Computed values

| Crystal | System | Theory | Remark | log₁₀[k$_∞$(100 °C)/(cm³ molec⁻¹ s⁻¹)] | log₁₀[k$_∞$(200 °C)/(cm³ molec⁻¹ s⁻¹)] | log₁₀[k$_∞$(300 °C)/(cm³ molec⁻¹ s⁻¹)] | log₁₀[k$_∞$(400 °C)/(cm³ molec⁻¹ s⁻¹)] |
|---|---|---|---|---|---|---|---|
| gas-phase reaction Hf(MeCp)2(CH3)2 + Si(OH)2(OSiH3)2 → Hf(OSi(OH)(OSiH3)2)(MeCp)2(CH3) + CH4 | second reactant: a molecular model of a geminal silanol; surface modeled: silica | transition-state theory with Eckart tunneling on ωB97M-V//ωB97X-D3(BJ) | not checked against measurements; overstated, as the saddle lies below the reactants | -18.5 | -18.5 | -18.5 | -18.5 |
| gas-phase proton-transfer reaction Al(C$_2$H$_5$)$_3$ + PH$_3$ → Al(C$_2$H$_5$)$_2$(PH$_2$) + C$_2$H$_6$ | - | transition-state theory with Eckart tunneling on CCSD(T)//ωB97X-D3(BJ) | the same calculation in ωB97M-V missed its lab check on rates | -24.7 | -22.4 | -20.9 | -19.7 |
| homogeneous gas reaction Si(OCH$_3$)$_4$ + CH$_3$ → Si(OCH$_2$)(OCH$_3$)$_3$ + CH$_4$ (abstraction route) | - | transition-state theory with Eckart tunneling on PBE0-D3(BJ)//ωB97X-D3(BJ) | - | -16.3 | -15.7 | -15.2 | -14.8 |
| gas-phase protolysis Cu(P(CH3)3)Cp + HCl → Cu(P(CH3)3)Cl + CpH | - | transition-state theory with Eckart tunneling on PW6B95-D3(BJ)//ωB97X-D3(BJ) | the same calculation in ωB97M-V missed its lab check on rates | -14.5 | -14.3 | -14.2 | -14.1 |
| gas-phase proton-transfer reaction W(CH$_3$O)F$_5$ + CH$_3$OH → W(CH$_3$O)$_2$F$_4$ + HF | - | transition-state theory with Eckart tunneling on CCSD(T)//ωB97X-D3(BJ) | the same calculation in ωB97M-V missed its lab check on rates; its basis overbinds saddles with such heavy atoms, so the barrier is probably too low | -22.3 | -20.9 | -19.9 | -19.2 |
| gas-phase proton-transfer reaction AlH(CH$_3$)(OH) + H$_2$O → AlH(OH)$_2$ + CH$_4$ | - | transition-state theory with Eckart tunneling on PBE0-D3(BJ)//ωB97X-D3(BJ) | the same calculation in ωB97M-V missed its lab check on rates; overstated, as the saddle lies below the reactants | -11.9 | -12.1 | -12.3 | -12.4 |
| homogeneous gas reaction in which RuH(O)F$_3$ and BH$_3$ swap ligands to yield RuH$_2$(O)F$_2$ and BH$_2$F | - | transition-state theory with Eckart tunneling on CCSD(T)//ωB97X-D3(BJ) | not checked against measurements; a species has a lower, rearranged form; overstated, as the saddle lies below the reactants; its basis overbinds saddles with such heavy atoms, so the barrier is probably too low | -11.4 | -11.6 | -11.8 | -11.9 |
| homogeneous gas reaction in which AlH$_2$(CH$_3$) and SiH$_4$ swap ligands to yield AlH$_3$ and SiH$_3$CH$_3$ | - | transition-state theory with Eckart tunneling on PBE0-D3(BJ)//ωB97X-D3(BJ) | not checked against measurements | -24.9 | -22.5 | -20.9 | -19.7 |